DFT (PBE) run on Pt4Ni2Ge3 in Amm2 finished: volume = 14.6 Å³/atom
DFT (r2SCAN) run on TiCrCN in R3m, on the lattice of TiWCN finished: mean distance to the nearest neighbour = 2.110 Å, mean distance from the Cr site to its 6 nearest neighbours = 2.161 Å
SCAN run on GaBNSb in Pmm2, at 1.5 GPa finished: density of states within about 0.2 eV of the Fermi level = 0.213 states/eV per atom
PBEsol0 run on InAsO4 in Cmmm finished: calculated smallest direct gap = 2.585 eV
DFT (PBEsol) run on Pb3S2Se in I4/mmm finished: lattice constant a = 4.224 Å, lattice constant c = 17.90 Å, density = 7.950 g/cm³, mean distance to the nearest neighbour = 2.946 Å
PET-OMat-S (machine-learned potential) run on PrMn3C2 in P6/mmm finished: formation energy = -0.03 eV/atom
DFT (r2SCAN) run on CuGaSSe in Pmm2 finished: formation energy = -0.63 eV/atom
r2SCAN+rVV10 run on Cu2GaAlO4 in P-3m1 finished: formation energy = -1.93 eV/atom
PBE+D3(BJ) run on As4S3Te3 in C2/m finished: formation energy = -0.05 eV/atom
TPSS run on HfTi3O8 in Cmmm, on the lattice of HfZr3O8 finished: calculated band gap = 1.21 eV
DFT (PBEsol) run on In2GaAlO6 in P-6m2, -2.25% biaxial strain in the (0001) plane finished: strain normal to the (0001) plane = 1.990 %
PET-OMAD-S (machine-learned potential) run on HfZrCN in R3m, -1.5% biaxial strain in the (0001) plane finished: volume = 11.8 Å³/atom
DFT (PBEsol) run on MnCoNi6 in P4/mmm, -0.8% biaxial strain in the (001) plane finished: strain normal to the (001) plane = 0.870 %
DFT (r2SCAN) run on W4Ag3 in Fmm2, -3% uniaxial strain along [001] finished: lattice constant a = 3.210 Å, lattice constant b = 4.417 Å, lattice constant c = 31.85 Å, density = 15.57 g/cm³, mean distance to the nearest neighbour = 2.720 Å, shortest distance from Ag to its first shell of neighbours = 2.730 Å
SevenNet-0 (machine-learned potential) run on LaYAl2O6 in I-42m, -1.5% biaxial strain in the (001) plane finished: energy relative to the unstrained cell = 4.669 meV/atom, mean in-plane stress, positive in tension = -4.769 GPa
DFT (PBEsol) run on TlNaCl2 in P4/mmm finished: density = 5.226 g/cm³, mean distance to the nearest neighbour = 3.088 Å, lattice constant a = 3.584 Å, lattice constant c = 7.377 Å, mean distance from the Cl site to its 14 nearest neighbours = 3.344 Å